Computed values

When C7H8MnN4O3 (P-1) is calculated with r2SCAN+rVV10 shifted to the HSE06 gap, the principal refractive index at 589 nm (35° from a) is 1.64, the refractive index for 589 nm light polarised at an angle of 48° to the b-axis is 1.86 and the RI at 589 nm (28° from the c axis) is 2.25.
When Y2O2Te (Fddd) is calculated with r2SCAN shifted to the HSE06 gap, the real part of the refractive index for E ∥ a at 589 nm is 2.49, the refractive index for 589 nm light polarised parallel to the b-axis is 2.55 and the index of refraction for c-polarized light (589 nm) is 2.70.
When potassium trisulfide (Cmc2_1) is calculated with r2SCAN+rVV10 shifted to the HSE06 gap, the real part of the refractive index for E ∥ a at 589 nm is 2.37, the refractive index for 589 nm light polarised parallel to the b-axis is 1.88 and the index of refraction for c-polarized light (589 nm) is 2.10.
When CoF2 (Pbcn) is calculated with r2SCAN+U shifted to the HSE06 gap, the real part of the refractive index for E ∥ a at 589 nm is 1.54, the refractive index for 589 nm light polarised parallel to the b-axis is 1.56 and the index of refraction for c-polarized light (589 nm) is 1.57. Experimentally, CoF2 (P42/mnm) has a refractive index of 1.52 (at 589 nm, in the basal plane) and a refractive index of 1.547 (at 589 nm, along c).
We ran r2SCAN+U shifted to the HSE06 gap on CrMoO6Sr2 (C2/m) and found that its RI at 589 nm (3° from the c axis) is 2.47, its refractive index for 589 nm light polarised parallel to the b-axis is 2.48 and its 589 nm index of refraction with vibration direction approximately normal to (100) is 2.82.
We ran r2SCAN+rVV10 shifted to the HSE06 gap on HoNaSe2 (R-3m) and found that its ordinary refractive index at 589 nm is 2.55 and its index of refraction for c-polarized light (589 nm) is 2.38.
We ran r2SCAN+U shifted to the HSE06 gap on LiMoP2O7 (P21) and found that its RI at 589 nm (40° from the c axis) is 1.70, its principal refractive index at 589 nm (21° from a) is 1.72 and its refractive index for 589 nm light polarised parallel to the b-axis is 1.72.
We ran r2SCAN+rVV10 shifted to the HSE06 gap on AgBiSe2 (P-3m1) and found that its ordinary refractive index at 589 nm is 5.69 and its index of refraction for c-polarized light (589 nm) is 5.14.
We ran r2SCAN shifted to the HSE06 gap with spin–orbit coupling on AcAtO (P4/nmm) and found that its ordinary refractive index at 589 nm is 2.36 and its index of refraction for c-polarized light (589 nm) is 2.26.
We ran r2SCAN+rVV10 shifted to the HSE06 gap on Cs3BaPb2Br9 (P-3m1) and found that its ordinary refractive index at 589 nm is 1.93 and its index of refraction for c-polarized light (589 nm) is 1.94.
When AsGePt (P2_1/c) is calculated with r2SCAN shifted to the HSE06 gap, the refractive index for 589 nm light polarised parallel to the b-axis is 4.16, the refractive index at 589 nm normal to the bc plane is 4.45 and the index of refraction for c-polarized light (589 nm) is 4.85.
When ClCuH3O3Zn (P2_1/m) is calculated with r2SCAN+rVV10 shifted to the HSE06 gap, the RI at 589 nm (35° from the c axis) is 1.72, the refractive index for 589 nm light polarised parallel to the b-axis is 1.73 and the principal refractive index at 589 nm (37° from a) is 1.76.
When CaO8Zn7 (P3m1) is calculated with r2SCAN shifted to the HSE06 gap, the ordinary refractive index at 589 nm is 2.00 and the index of refraction for c-polarized light (589 nm) is 1.99.
We ran r2SCAN+rVV10 shifted to the HSE06 gap on C8H8N4S (P-1) and found that its refractive index for 589 nm light polarised at an angle of 9° to the b-axis is 1.62, its principal refractive index at 589 nm (23° from a) is 2.02 and its RI at 589 nm (23° from the c axis) is 2.29.
We ran r2SCAN shifted to the HSE06 gap on AsCa5N5 (Pbcm) and found that its real part of the refractive index for E ∥ a at 589 nm is 2.36, its refractive index for 589 nm light polarised parallel to the b-axis is 2.41 and its index of refraction for c-polarized light (589 nm) is 2.35.
We ran r2SCAN shifted to the HSE06 gap on SrGeO3 (P212121) and found that its real part of the refractive index for E ∥ a at 589 nm is 1.72, its refractive index for 589 nm light polarised parallel to the b-axis is 1.76 and its index of refraction for c-polarized light (589 nm) is 1.75.